DFT results

Nb2CrMn3Ru6 [C2/m, monoclinic]
functional: BEEF-vdW
net magnetic moment μ: 1.07 μB/atom

Fe3Co2 [P4/mmm], (110) surface, 7.9 Å film
functional: DFT (r2SCAN)
net magnetic moment μ: 2.45 μB/atom

MnPt6Zn5 [Cmmm, orthorhombic]
functional: DFT (PBEsol)
remark: not the ground state
net magnetic moment μ: 0.35 μB/atom

Co4ZnGa3 [P4/mmm], (110) surface, 6.0 Å film
functional: hybrid DFT (HSE06)
net magnetic moment μ: 0.84 μB/atom

AgSnCrSe3 [Cmcm, orthorhombic], (110) surface plane, t_film = 10.8 Å
functional: vdW-DF2
net magnetic moment μ: 0.50 μB/atom

CoPt2Ni [R-3m], (10-10) surface, 7.7 Å film
functional: DFT (r2SCAN)
net magnetic moment μ: 0.91 μB/atom

Nb4CrN5 [I4/m], (100) surface, 3.4 Å film
functional: DFT (r2SCAN)
remark: doubtful
net magnetic moment μ: 0.29 μB/atom

Co2PdAl3 [P4/mmm, tetragonal], (110) surface plane, t_film = 4.0 Å
functional: DFT (PBEsol)
net magnetic moment μ: 0.29 μB/atom